| Compound | Symmetry | Case | Method | Remark | Result | expt. |
|---|---|---|---|---|---|---|
| In₃O₃N | #160 | temperature: 300 | Boltzmann equation in r2SCAN | - | isotropic average of the lattice thermal conductivity at 300 K at the r2SCAN level 4.5 W m-1 K-1; κ_lat along the lowest-conductivity axis (T = 300 K, BTE, r²SCAN) 4.06 W m-1 K-1; highest-to-lowest directional ratio of lattice thermal conductivity κ_l at 300 K obtained by solving the BTE with r2SCAN force constants 1.16; average frequency-normalised phonon linewidth at 300 K (Boltzmann transport, r2SCAN) 6.12 %; wave-like tunneling fraction of the lattice thermal conductivity at 300 K from the Boltzmann transport equation with r2SCAN 8.17 % | - |
| Be₆GeO₈ | #111 | temperature: 300 | Boltzmann equation in r2SCAN | - | isotropic average of the lattice thermal conductivity at 300 K at the r2SCAN level 70.2 W m-1 K-1; κ_lat along the lowest-conductivity axis (T = 300 K, BTE, r²SCAN) 56.25 W m-1 K-1; highest-to-lowest directional ratio of lattice thermal conductivity κ_l at 300 K obtained by solving the BTE with r2SCAN force constants 1.37; average frequency-normalised phonon linewidth at 300 K (Boltzmann transport, r2SCAN) 0.29 %; wave-like tunneling fraction of the lattice thermal conductivity at 300 K from the Boltzmann transport equation with r2SCAN 0.53 % | - |
| α-PbO2-type SnO2 | Pbcn | temperature: 300 | Boltzmann equation in r2SCAN | - | isotropic average of the lattice thermal conductivity at 300 K at the r2SCAN level 28.0 W m-1 K-1; κ_lat along the lowest-conductivity axis (T = 300 K, BTE, r²SCAN) 25.18 W m-1 K-1; highest-to-lowest directional ratio of lattice thermal conductivity κ_l at 300 K obtained by solving the BTE with r2SCAN force constants 1.24; average frequency-normalised phonon linewidth at 300 K (Boltzmann transport, r2SCAN) 0.70 %; wave-like tunneling fraction of the lattice thermal conductivity at 300 K from the Boltzmann transport equation with r2SCAN 1.00 % | SnO2 (P42/mnm): thermal conductivity 30.3 W/(m K) (ceramic, 311 K, 98% SnO2, bulk density 6.62 g/cm3) |
| CeCmO₄ | #123 | temperature: 300 | Boltzmann equation in r2SCAN | without scattering by spins | isotropic average of the lattice thermal conductivity at 300 K at the r2SCAN level 11.5 W m-1 K-1; κ_lat along the lowest-conductivity axis (T = 300 K, BTE, r²SCAN) 11.16 W m-1 K-1; highest-to-lowest directional ratio of lattice thermal conductivity κ_l at 300 K obtained by solving the BTE with r2SCAN force constants 1.05 | - |
| YGeTaO6 | P312 | temperature: 300 | Boltzmann equation in r2SCAN | - | isotropic average of the lattice thermal conductivity at 300 K at the r2SCAN level 7.3 W m-1 K-1; κ_lat along the lowest-conductivity axis (T = 300 K, BTE, r²SCAN) 5.87 W m-1 K-1; highest-to-lowest directional ratio of lattice thermal conductivity κ_l at 300 K obtained by solving the BTE with r2SCAN force constants 1.36; average frequency-normalised phonon linewidth at 300 K (Boltzmann transport, r2SCAN) 2.00 %; wave-like tunneling fraction of the lattice thermal conductivity at 300 K from the Boltzmann transport equation with r2SCAN 3.70 % | - |
| BiAs₃O₆ | #198 | temperature: 300 | Boltzmann equation in r2SCAN | - | isotropic average of the lattice thermal conductivity at 300 K at the r2SCAN level 0.38 W m-1 K-1; κ_lat along the lowest-conductivity axis (T = 300 K, BTE, r²SCAN) 0.38 W m-1 K-1; highest-to-lowest directional ratio of lattice thermal conductivity κ_l at 300 K obtained by solving the BTE with r2SCAN force constants 1.00; average frequency-normalised phonon linewidth at 300 K (Boltzmann transport, r2SCAN) 4.42 %; wave-like tunneling fraction of the lattice thermal conductivity at 300 K from the Boltzmann transport equation with r2SCAN 61.34 % | - |
| Cs₈AuIn₈Ga₃ | #167 | temperature: 300 | Boltzmann equation in r2SCAN | - | isotropic average of the lattice thermal conductivity at 300 K at the r2SCAN level 0.23 W m-1 K-1; κ_lat along the lowest-conductivity axis (T = 300 K, BTE, r²SCAN) 0.22 W m-1 K-1; highest-to-lowest directional ratio of lattice thermal conductivity κ_l at 300 K obtained by solving the BTE with r2SCAN force constants 1.06; average frequency-normalised phonon linewidth at 300 K (Boltzmann transport, r2SCAN) 6.40 %; wave-like tunneling fraction of the lattice thermal conductivity at 300 K from the Boltzmann transport equation with r2SCAN 35.96 % | - |
| SmTm₉Bi₂Pt₂Sn₇Ge₂SiO₄₂ | #12 | temperature: 300 | Boltzmann equation in r2SCAN | - | isotropic average of the lattice thermal conductivity at 300 K at the r2SCAN level 2.07 W m-1 K-1; mean relative phonon linewidth at 300 K (r2SCAN) 4.7 %; wave-like tunneling fraction of the lattice thermal conductivity at 300 K from the Boltzmann transport equation with r2SCAN 34.97 % | - |
| ilmenite-type magnesium metagermanate | - | temperature: 300 | Boltzmann equation in r2SCAN | - | isotropic average of the lattice thermal conductivity at 300 K at the r2SCAN level 17.0 W m-1 K-1; κ_lat along the lowest-conductivity axis (T = 300 K, BTE, r²SCAN) 14.70 W m-1 K-1; highest-to-lowest directional ratio of lattice thermal conductivity κ_l at 300 K obtained by solving the BTE with r2SCAN force constants 1.23; average frequency-normalised phonon linewidth at 300 K (Boltzmann transport, r2SCAN) 1.16 %; wave-like tunneling fraction of the lattice thermal conductivity at 300 K from the Boltzmann transport equation with r2SCAN 2.14 % | - |
| yttrium oxyfluoride | #13 | temperature: 300 | Boltzmann equation in r2SCAN | - | isotropic average of the lattice thermal conductivity at 300 K at the r2SCAN level 2.42 W m-1 K-1; mean relative phonon linewidth at 300 K (r2SCAN) 3.5 %; wave-like tunneling fraction of the lattice thermal conductivity at 300 K from the Boltzmann transport equation with r2SCAN 35.72 % | - |
| Al₂Rh₄O₉ | #165 | temperature: 300 | Boltzmann equation in r2SCAN | - | isotropic average of the lattice thermal conductivity at 300 K at the r2SCAN level 31.5 W m-1 K-1; κ_lat along the lowest-conductivity axis (T = 300 K, BTE, r²SCAN) 28.33 W m-1 K-1; highest-to-lowest directional ratio of lattice thermal conductivity κ_l at 300 K obtained by solving the BTE with r2SCAN force constants 1.17; average frequency-normalised phonon linewidth at 300 K (Boltzmann transport, r2SCAN) 0.57 %; wave-like tunneling fraction of the lattice thermal conductivity at 300 K from the Boltzmann transport equation with r2SCAN 1.03 % | - |
| Rb6BaPb8O12 | R3 | temperature: 300 | Boltzmann equation in r2SCAN | - | isotropic average of the lattice thermal conductivity at 300 K at the r2SCAN level 0.83 W m-1 K-1; κ_lat along the lowest-conductivity axis (T = 300 K, BTE, r²SCAN) 0.78 W m-1 K-1; highest-to-lowest directional ratio of lattice thermal conductivity κ_l at 300 K obtained by solving the BTE with r2SCAN force constants 1.08; average frequency-normalised phonon linewidth at 300 K (Boltzmann transport, r2SCAN) 5.79 %; wave-like tunneling fraction of the lattice thermal conductivity at 300 K from the Boltzmann transport equation with r2SCAN 26.60 % | - |